Computed values

| formula | system | method | nearest-neighbour Al-Ni distance of the antisite atom [Å] | shortest Al-Al bond length at the antisite atom [Å] | Voronoi volume at the Al antisite site [Å³] |
|---|---|---|---|---|---|
| Al substituting for Ni at the Σ3 (112)[1-10] symmetric tilt grain boundary in CsCl-type NiAl | most stable site, one antisite atom per 0.80 nm² | r2SCAN meta-GGA | 2.36 | 2.56 | 12.9 |